Simulation summary

PBEsol ΔSCF on r²SCAN geometries run on 2H-AlN, H–vacancy defect pair (H_i–V_N), charge +2, atom: N with 5 Al at 1.92 to 2.32 Å, 4.8 Å from the defect (remark: such values missed their lab check; the H fills the vacancy) finished: N 1s XPS chemical shift relative to the defect-free host = 1.27 eV
transition-state theory on rev-vdW-DF2//r²SCAN+rVV10 run on clean (110) surface of tungsten, tetrakis(dimethylamido)hafnium adsorbed on a full inhibitor layer of 1,3-dimethylimidazol-2-ylidene (bound by IMe → C5H7N2* + ½ H2; 3.4 per nm²), surface cell area 1.48 nm², p = 10 Pa (remark: not checked against measurements; with estimated vibrations) finished: base-10 logarithm of the equilibrium fractional coverage of the intact adsorbate at 250 °C, without reactions = -10.5
transition-state theory on optB88-vdW//r²SCAN+rVV10 run on amorphous TiO2 surface with an OH density of 4.1 nm⁻², reaction O-H* + MoO2Cl2 → O-MoO2Cl* + HCl at a full inhibitor layer of bis(dimethylamino)dimethylsilane (bound by SiMe2(NMe2)2 + H* → SiC4H12N* + C2H7N; 2.0 per nm²), surface cell area 1.46 nm², p = 10 Pa (remark: not checked against measurements; one patch of a glass that a learned potential made; with estimated vibrations) finished: Arrhenius activation energy of the reaction from the adsorbed state at 400 °C = 1.21 eV, log10 of the rate constant from the adsorbed state in s⁻¹ at 400 °C = 4.2, log10 of the rate constant of the reverse reaction in s⁻¹ at 400 °C = 9.9, log10 k_des (k_des in s⁻¹) for the gaseous product at 400 °C = 13.1, log10 γ (γ = reaction probability per collision) at 400 °C = -4.2
LAK on r²SCAN geometries run on a-In-Ga-O (cation ratio In:Ga = 2:1), Ga atom (neighbours O at 1.90, 1.91, 1.97 and 2.02 Å; H at 1.72 Å; nearest metal Ga at 3.11 Å; 1.72 Å from the defect) at an O vacancy holding one H (charge +1; as H on metal; the missing O was bonded to 1 In and 2 Ga; nearest metals Ga at 2.1 Å, Ga at 2.5 Å, In at 3.1 Å, Ga at 3.2 Å and Ga at 3.6 Å) (remark: such values missed their lab check; a learned potential made the glass) finished: ⁷¹Ga C_Q = 13.7 MHz, electric-field-gradient (EFG) asymmetry η = 0.13
ωB97M-V//r²SCAN+rVV10 run on amorphous SiO2 surface with an OH density of 4.1 nm⁻², bis(ethylcyclopentadienyl)ruthenium adsorbed on a full inhibitor layer of dichlorodimethylsilane (bound by SiMe2Cl2 + H* → SiC2H6Cl* + HCl; 2.8 per nm²), less one molecule per cell,, A = 1.45 nm² per cell (remark: not checked against measurements; one patch of a glass that a learned potential made; the slab has a lower form) finished: molecular adsorption energy (negative if bound) = -0.99 eV
r2SCAN run on wurtzite GaN with Li on 4.17% of the cation sites and Ti on 8.33% of the cation sites, stress-free, one quasi-random Ga42Ti4Li2N48 cell (remark: not checked against measurements) finished: longitudinal bulk acoustic wave velocity along the c axis, open circuit = 7.88 km/s
r²SCAN+rVV10//rev-vdW-DF2 run on SiI3_ads → SiI2_ads + I_ads step on the Ru/Si-terminated surface of CsCl-type RuSi(110) (remark: not checked against measurements) finished: energy of reaction with all species adsorbed separately = 0.16 eV
r2SCAN run on BN (F-43m), vacancy–P defect pair (VN–PN), in the lowest-energy configuration along its migration path (remark: not checked against measurements) finished: lowest diagonal component of the elastic dipole tensor in its principal axes, for charge state +1 and a Fermi level at the valence band edge (positive if it swells the crystal) = 10.2 eV, intermediate principal value of the elastic dipole tensor (positive = expansive) for charge state +1, Fermi level at the VBM = 28.4 eV, P1 in the +1 charge state for EF = Ev (elastic dipole principal values ordered P1 ≥ P2 ≥ P3, positive for dilatation of the crystal) = 30.2 eV
HSE06 run on ZnInGaO4 (R3m), ordered arrangement assumed, O-site local environment: 3 × Ga, 1 × Zn finished: O–Ga distance to the 3 nearest Ga neighbors = 1.91 Å, k_stretch(O–Ga) for the 3 nearest Ga atoms = 7.0 eV/Å², distance between O and its nearest Zn neighbour = 2.54 Å, spring constant for stretching between oxygen and the closest zinc atom = -0.8 eV/Å²
PBE0-D3(BJ) run on gas-phase reaction SiHCl3 + NH3 → SiCl3(NH2) + H2 finished: magnitude of the imaginary frequency at the transition state = 1476 cm⁻¹, length of the N-H bond being cleaved at the first-order saddle point = 1.281 Å, length of the Si-H bond being cleaved at the first-order saddle point = 1.746 Å, R(H-H) at the transition state, bond formation = 1.060 Å, Si-N distance of the forming bond at the TS = 1.835 Å
G0W0 from r²SCAN + r²SCAN relaxation energies run on monoclinic ZrO2, Ag interstitial (Ag_i) (remark: a lower state may be missing; less sure for a partly filled d or f shell; the host's gap may be too narrow; not converged with the cell's size; not checked against measurements) finished: transition level ε(2+/+) measured from the VBM = 1.45 eV, transition level ε(+/−) measured from the VBM = 4.64 eV
HSE06 ΔSCF on r²SCAN geometries run on amorphous In-Ga-Zn oxide (In:Ga:Zn = 3:1:2), In atom (neighbours O at 2.09, 2.10, 2.16, 2.17, 2.37 and 2.41 Å; nearest metal Ga at 3.14 Å; 2.84 Å from the defect) at interstitial H (charge +1; as a hydroxyl; nearest metals Ga at 2.7 Å, In at 2.8 Å, In at 2.8 Å, In at 2.8 Å and Zn at 2.9 Å) (remark: not checked against measurements; a learned potential made the glass; includes a lasting rearrangement of the glass; without the cell's charged background, about 0.2 eV higher per unit of positive charge) finished: In 3d binding energy relative to the average for indium in the defect-free film = 0.24 eV
transition-state theory on r²SCAN+rVV10 run on amorphous Al2O3 surface with an OH density of 7.2 nm⁻², MoO2Cl2 adsorbed on a full inhibitor layer of benzenethiol (bound by PhSH + OH* → C6H5S* + H2O; 2.7 per nm²), surface cell area 1.11 nm², p = 10 Pa (remark: not checked against measurements; one patch of a glass that a learned potential made; the slab has a lower form; with estimated vibrations) finished: base-10 logarithm of the equilibrium fractional coverage of the intact adsorbate at 400 °C, without reactions = -5.2
LAK on r²SCAN geometries run on amorphous In-Ga-Zn oxide (In:Ga:Zn = 1:1:4), In atom (bonded to 5 O; 3.46 Å from the defect) at interstitial H (charge -1; as a hydroxyl; nearest metals Zn at 2.5 Å, Zn at 2.5 Å, Zn at 2.5 Å, Zn at 2.6 Å and Zn at 3.1 Å) (remark: such values missed their lab check, which had only other elements; a learned potential made the glass; metals trap two of the electrons, and in HSE06 such forms are almost never as stable as charge +1) finished: ¹¹⁵In NQCC (C_Q) = 247 MHz
CCSD(T)//ωB97X-D3(BJ) run on electron-impact ion-pair formation from gas-phase Cr(PF3) giving Cr⁺ + PF3⁻ (remark: not checked against measurements) finished: 0 K thermochemical threshold energy = 7.26 eV
transition-state theory on r²SCAN+rVV10 run on clean (111) surface of copper, reaction Hf(NMe2)4 → Hf(NMe2)3* + NMe2* (Hf(NMe2)4 = tetrakis(dimethylamido)hafnium) at a full inhibitor layer of 1-hexyne (bound by BuCCH → C6H9* + ½ H2; 6.1 per nm²), surface cell area 1.48 nm², p = 10 Pa (remark: not checked against measurements; a surface atom is drawn up, over an unknown barrier; from a constrained structure, not a true saddle; its electronic state is in doubt; the final products' energy is unknown; with estimated vibrations) finished: common logarithm of the net per-site reaction rate in s⁻¹ at 150 °C, competition from other reactions ignored = -52.4, common logarithm of the net per-site reaction rate in s⁻¹ at 250 °C, competition from other reactions ignored = -43.4, common logarithm of the net per-site reaction rate in s⁻¹ at 350 °C, competition from other reactions ignored = -37.3
harmonic transition-state theory on RPBE//rev-vdW-DF2 run on reaction Ru(tmm)(CO)3* → Ru(tmm)(CO)2* + CO* on Ru(0001) precovered with 7.5 NH per nm², 1.59 nm² cell, tmm: trimethylenemethane (remark: the barrier may be too high, as the path starts above the reactants' lowest state; an earlier saddle may be higher; may be too fast, as any rise to the separated fragments isn't counted; the reactant is unbound in this method, so this means little) finished: decadic logarithm of the forward rate coefficient in s⁻¹ at 200 °C = 7.6, decadic logarithm of the forward rate coefficient in s⁻¹ at 300 °C = 8.7, decadic logarithm of the forward rate coefficient in s⁻¹ at 400 °C = 9.4
ωB97M-V//ωB97X-D3(BJ) run on dissociation of gaseous B(OH2) into B and H2O (remark: not checked against measurements; the neutral has a lower form) finished: BDE(0 K) = 0.23 eV
HISS run on bixbyite In2O3 (Ia-3), Cr on In's site, on the In site with 6 O neighbours at a mean 2.19 Å, net spin 2 μB at charge +1 and 3 μB at charge 0, in a metastable form at charge 0 (remark: the host also self-traps holes; such barriers missed their lab check, and real ones can be far lower) finished: classical barrier to hole trapping by the defect in charge state 0, from configuration-coordinate curves = 0.05 eV, Marcus-theory energy barrier to hole capture, initial charge 0 = 0.03 eV
optB88-vdW//rev-vdW-DF2 run on Mo(111) with adsorbed BHCl2 (remark: the same calculation in rev-vdW-DF2 missed its lab check) finished: chemisorption or physisorption energy (negative if bound) = -2.50 eV, energy of formation from HCl(g), BH3(g) and H2(g) = -4.29 eV
r²SCAN+rVV10//rev-vdW-DF2 run on reaction Al(CH3CH(CH2)CH3)3* → Al(CH3CH(CH2)CH3)2* + CH3CH(CH2)CH3* on Al-terminated θ-CuAl2(001) precovered with 1.6 CH3CH(CH2)CH3 per nm², in-plane cell area 1.83 nm² (remark: the same calculation in rev-vdW-DF2 missed its lab check on clean surfaces' barriers; counts from the reactant's rearranged layer; the top may be too high, as its layer is in a higher form than the reactant's; no saddle, as the path falls straight to the products) finished: highest energy on the proposed pathway, relative to the vapor-phase reactant = -1.42 eV
r²SCAN on r²SCAN+rVV10 geometries run on amorphous SiN:H containing 20 at.% hydrogen (modeled as Si44N62H26), reaction Si-H + H2S → Si-SH + H2 of one molecule with one Si-H bond, H bound to 1 Si is displaced from Si with 1 H and 3 N ligands, at a single representative 1.47 Å bond (remark: barely checked against measurements; the glass is a bond-switching model; other bonds change too; probably about 0.2 eV too low, to judge by coupled cluster on molecules; leaves out any barrier to the bond's final parting) finished: energy of the activated complex relative to the free gas and the bare glass = 2.37 eV, energy barrier relative to the most stable pre-reaction complex at the bond = 1.65 eV
detailed balance with unit sticking on rev-vdW-DF2 run on SiH2Cl2* on ScSi(010) (Sc/Si termination, cell with c < a < b) (remark: this method missed its lab check on binding energies; some starts fell apart, so it may be short-lived) finished: log10 of the desorption rate constant in s⁻¹ at 200 °C = -8.4, log10 of the desorption rate constant in s⁻¹ at 300 °C = -4.3, log10 of the desorption rate constant in s⁻¹ at 400 °C = -1.3
scalar-relativistic r²SCAN run on Al–Mn pair (neutral atoms, isolated), lowest state found, referenced to the free atoms (remark: not checked against measurements) finished: interaction energy at a separation of 1.6 Å = 3.966 eV, interaction energy at a separation of 1.8 Å = 1.059 eV, interaction energy at a separation of 2 Å = -0.256 eV, interaction energy at a separation of 2.2 Å = -0.722 eV
r²SCAN+rVV10 on r²SCAN geometries run on copper interstitial in amorphous Si4O5N2, average of the lowest-energy sites of the cells (remark: not checked against measurements; a learned potential made the glass; inside a band) finished: transition level ε(2+/+) measured from the VBM = -0.28 eV
ωB97M-V//ωB97X-D3(BJ) run on gas-phase dissociative ionization e⁻ + Te(OMe)2 → Te(OMe) + OCH3⁺ (rearranged) + 2 e⁻ (remark: not checked against measurements) finished: 0 K thermochemical threshold energy = 9.46 eV
RPBE on r²SCAN geometries run on Au (Fm-3m), Au-site Be at the energy barrier top for 1/6[11-2] shear on (111) (remark: not checked against measurements; a lower structure may be missing) finished: segregation energy at the site closest to the fault plane (negative = bound) = -0.049 eV
r2SCAN run on C-type Y2O3, H–F defect pair (H_i–F_O), in the q = 0 charge state (remark: such values missed their lab check, which had only other elements) finished: initial-state Y 3d core-level binding energy shift relative to the pristine crystal for an atom 4.0 Å from the defect center (higher value of 2 inequivalent site types at that distance) = 0.29 eV
r2SCAN run on monoclinic HfO2 (P21/c), diffusion of interstitial Pd, path: the lowest for long-range travel within one plane, charge +2 (remark: not checked against measurements) finished: lowest principal value of the migration dipole tensor, P_saddle − ⟨P_ground⟩ with the ground state averaged over its orientations (positive when it dilates the lattice) = -4.6 eV, intermediate principal value of the saddle-point elastic dipole tensor relative to the orientation-averaged ground state (positive = expansive) = 10.8 eV, highest principal value of the activation elastic dipole tensor (saddle point minus orientation-averaged ground state, positive for expansion) = 32.4 eV
vdW-DF2 run on atomic H adsorbed on bare θ-TaN(0001), ending in Ta, coverage of 1.12 nm⁻² (remark: the same calculation in r2SCAN+rVV10 missed its lab check; the surface is metastable, as it has a lower form) finished: E_slab+ads − E_slab − E_ads,free = -3.54 eV, E_ads (vs. ½ H2) = -1.09 eV
rev-vdW-DF2 run on SiBr2N(CH3)2/C54-TiSi2(111) (Si-terminated) (remark: this method missed its lab check) finished: formation energy referenced to gas-phase CH4, NH3, SiH4, HBr and H2 = -1.61 eV
HSE06 on r²SCAN geometries run on amorphous In-Ga-Zn oxide (In:Ga:Zn = 3:1:1), H on metal at interstitial H (charge -1) (remark: such values missed their lab check, which had only other elements; a learned potential made the glass; most sites include a lasting rearrangement of the glass; most sites probably have a lower form) finished: avg. absolute ²H QCC (C_Q, 16 sites) = 0.056 MHz, minimum magnitude of the ²H quadrupolar coupling constant C_Q over 16 sites = 0.034 MHz, upper end of the range of ²H C_Q magnitudes at 16 sites = 0.106 MHz, site-to-site variation in the absolute ²H quadrupole coupling constant C_Q (1σ, 16 sites) = 0.019 MHz, size of the quadrupole coupling C_Q of ²H (mean over the 7 sites where it's bonded to 2 In) = 0.047 MHz, size of the quadrupole coupling C_Q of ²H (mean over the 3 sites where it's bonded to 1 In and 1 Ga) = 0.076 MHz